Calculated properties

compound; symmetry; case; functional; remark; result
SiH2Br(ads) → SiHBr(ads) + H(ads) on Si-terminated Mo5Si3(110); -; -; harmonic transition-state theory on RPBE//rev-vdW-DF2; -; "log10 of the forward rate constant in s⁻¹ at 200 °C 5.3; log10 of the forward rate constant in s⁻¹ at 300 °C 6.8; log10 of the forward rate constant in s⁻¹ at 400 °C 7.7; log10 of the backward rate constant in site⁻¹ s⁻¹ at 300 °C and unit coverages 5.8"
ordered Hf0.5Zr0.5O2; Pc; Y_Hf–N_O pair, polar orthorhombic phase, Hf and Zr in alternate (001) planes, charge +2, at a 3-fold site of O, C1 symmetry, local vibrational mode: the only one; RPBE at r2SCAN's lattice; its lab check passed, but had no case like this; harmonic vibrational wavenumber 914 cm⁻¹
amorphous oxide of Ga and Zn in the atomic ratio 2:1; -; "Ga atom (neighbours O at 1.80, 1.86, 1.86 and 1.98 Å; nearest metal Ga at 2.99 Å; 2.76 Å from the defect) at an O vacancy (charge +2; the missing O was bonded to 2 Ga and 1 Zn; nearest metals Zn at 1.9 Å, Ga at 2.5 Å, Ga at 2.8 Å, Ga at 2.8 Å and Ga at 3.2 Å)"; LAK ΔSCF on r2SCAN geometries; "not checked against measurements; a learned potential made the glass; without the cell's charged background, about 0.2 eV higher per unit of positive charge"; Ga 2p BE shift vs. mean Ga BE of the defect-free film 0.38 eV
amorphous oxide of In and Ga in the atomic ratio 2:1; -; "In atom (with a share of the trapped electrons; neighbours O at 2.14, 2.19, 2.30, 2.31 and 2.33 Å; nearest metal Ga at 2.73 Å; 1.95 Å from the defect) at an O vacancy holding one H (charge -1; as H on metal; the missing O was bonded to 2 In and 1 Ga; nearest metals Ga at 1.6 Å, In at 1.9 Å, In at 2.4 Å, In at 3.1 Å and Ga at 3.1 Å)"; r2SCAN; "such values missed their lab check, which had only other elements; a learned potential made the glass; metals trap two of the electrons, and in HSE06 such forms are almost never as stable as charge +1"; "C_Q(¹¹⁵In) 253 MHz; quadrupolar asymmetry parameter ηQ 0.26"
4H-CSi; -; Ga_Si–Cl_C pair, 4H polytype, charge 0, on the Si site with 4 C at 1.89 to 1.90 Å and the C site with 4 Si at 1.88 to 1.90 Å, atom: Cl with 3 Si at 2.21 to 2.58 Å and 1 Ga at 2.35 Å, part of the defect; r2SCAN ΔSCF; such values missed their lab check, which had only other elements; "Cl 2p binding energy minus that of chlorine substituting for carbon in charge state +3 -1.79 eV; initial-state component of the Cl 2p XPS chemical shift, referenced to chlorine substituting for carbon in the +3 charge state -1.85 eV; Cl 2p XPS shift due to final-state effects (referenced to chlorine substituting for carbon in the +3 charge state) 0.06 eV"
monoclinic HfO2; P21/c; N_O–Ca_Hf pair, charge 0, spin 1/2, on the O site with 3 Hf at a mean 2.08 Å, about C1 symmetry, nucleus: Hf with 6 O at 2.05 to 2.25 Å and 1 N at 2.40 Å, 2.4 Å from the atom with the most spin; r2SCAN on HSE06 geometries; the isotropic part lacks core polarization; "isotropic component of the ¹⁷⁷Hf hyperfine tensor -12.2 MHz; ¹⁷⁷Hf dipolar HFC A_dip (A∥ = A_iso + 2A_dip) 1.43 MHz"
amorphous Ga-Zn oxide (Ga:Zn = 1:2); -; "H atom (neighbours Ga at 1.63 Å (which has 4 O), Zn at 1.76 Å (3 O); nearest O at 2.46 and 2.52 Å) at an O vacancy with one H 3.9 Å away (charge -1; as H on metal; the missing O was bonded to 1 Ga and 3 Zn; the metals nearest to the vacant site are Zn at 1.5 Å, Zn at 1.6 Å, Zn at 1.8 Å, Zn at 2.0 Å and Zn at 3.3 Å)"; LAK on r2SCAN geometries; "such values missed their lab check, which had only other elements; a learned potential made the glass; metals trap two of the electrons, and in HSE06 such forms are almost never as stable as charge +1"; "²H QCC (C_Q) 0.092 MHz; quadrupolar asymmetry parameter ηQ 0.05"
the gas-phase oxidative addition NbCp(CO)3 + CH4 → NbH(CH3)Cp(CO)3; -; -; ωB97X-D3(BJ); -; "ΔS‡(298 K, 1 bar) relative to separated reactants on the singlet surface -140.9 J/(mol K); ZPE contribution to ΔH‡ relative to the separated reactants on the singlet surface -3.6 kJ/mol"